First-principles data

Within rev-vdW-DF2, the band of the antisymmetric Si-Cl stretch of Cl bonded to Si (one mode per cell) at the reacting site after the step SiH2Cl2(g) → SiHCl2* + H* (at the two atoms of one dimer (bare Si and bare Ge)) on pristine Si(001)(2×1) (2.4 nm² cell) (remark: the product may have lower forms) is found to have a harmonic wavenumber of 543 cm-1.